| Compound | Space group | Theory | Result |
|---|---|---|---|
| zirconium titanium germanide (ZrTi2Ge) | I-4 | DFT-r2SCAN | volumetric mass density 5.86 g/cm^3; energy relative to competing phases 137 meV/atom; cohesive energy 5.21 eV/atom; density of states at the Fermi energy 0.82 per eV per atom |
| Bi2In4Se9 | P21/m | HSE06+D3 | theoretical smallest valence-to-conduction band separation at the same k-point 1.83 eV; theoretical SOC-corrected band gap 1.54 eV; volumetric mass density 6.84 g/cm^3; energy relative to competing phases -6 meV/atom |
| calcium hafnium nitride (CaHf4N6) | Cmcm | DFT-HSE06 | theoretical Eg 1.51 eV |
| HgGaSbTe | R3m | HSE06+D3 | atomic volume 30.3 Å3/atom |